DFT results

Sr2HfO4 (space group Pbam) / G0W0 from r²SCAN (with r²SCAN's spin-orbit coupling added) / smallest direct bandgap in single-shot GW (G₀W₀) with spin–orbit effects: 5.66 eV / theoretical E_g,dir − E_g (G0W0+SOC): 0.00 eV
Mg₅TeSe₄ (space group I4̄m2) / G0W0 from r²SCAN (with r²SCAN's spin-orbit coupling added) / smallest direct bandgap in single-shot GW (G₀W₀) with spin–orbit effects: 3.66 eV / theoretical E_g,dir − E_g (G0W0+SOC): 0.00 eV
ScAlCO (space group P6₃mc) / G0W0 from r²SCAN / smallest direct bandgap in single-shot GW (G₀W₀) with spin–orbit effects: 3.76 eV / theoretical E_g,dir − E_g (G0W0+SOC): 1.19 eV
SrSb₂O(BO₃)₂ (space group P6₃/m) / G0W0 from r²SCAN (with r²SCAN's spin-orbit coupling added) / smallest direct bandgap in single-shot GW (G₀W₀) with spin–orbit effects: 4.83 eV / theoretical E_g,dir − E_g (G0W0+SOC): 0.04 eV